Computed values

- rhombohedral Ni2SeS (No. 160), superlattice with a 1 + 1 repeat: LAK (remark: doubtful: it includes the strain energy of another functional's geometry) ΔEf -0.32 eV/atom